Simulation summary

O at the coincidence interface of Rh(111) with O-terminated α-quartz SiO2(0001), most stable site, one solute atom per 0.81 nm², matched at 13:4 surface cells, rotated by 13.9°, SiO2 strained by -1.5% and -1.5% by r2SCAN meta-GGA (remark: an idealized interface, with no sites tried inside the SiO2) => nearest Rh neighbour distance from the O solute 1.89 Å, smallest O-O spacing around the solute, measured from the solute atom 2.46 Å, Bader charge of the O solute -0.76 e, Voronoi volume of the O solute 11.7 Å^3